First-principles data

Task: estimate the HSE06 hybrid DFT result for AgPb2InS4 (C2/m).
Answer: theoretical E_gap 1.28 eV